According to HSE06 on r2SCAN geometries, a Zn atom (bonded to 4 O; 3.58 Å from the defect) at interstitial H (charge -1; as a hydroxyl; nearest metals Zn at 2.5 Å, Zn at 2.5 Å, Zn at 2.6 Å, In at 2.6 Å and In at 2.6 Å) in amorphous In-Zn-O with In:Zn = 1:1 (remark: such values missed their lab check; a learned potential made the glass; metals trap two of the electrons, and in HSE06 such forms are almost never as stable as charge +1; the sign means little, as η is near 1) has a quadrupole coupling C_Q of ⁶⁷Zn of -22.7 MHz.
At the PBE0-D3(BJ) level, the gas-phase reaction ZrF2(OH)2 → ZrF2(OH) + OH (remark: not checked against measurements) shows a bond dissociation enthalpy at 298 K of 518.5 kJ/mol and a reaction entropy at 298 K and 1 bar of 146 J/(mol K).
At the ωB97M-V//r2SCAN+rVV10 level, EtOH adsorbed on α-cristobalite SiO2(101) with 4.9 F per nm² (coverage 0.61 per nm², intact) (remark: not checked against measurements) shows an adsorption energy (negative if bound) of -0.50 eV.
According to r2SCAN+rVV10, atomic chlorine adsorbed on the clean (111) facet of Pt (adsorbate surface density 0.94 × 10¹⁸ m⁻²) (remark: the program warned about an electronic state) has a shortest bond from adsorbate Cl to surface Pt of 2.46 Å.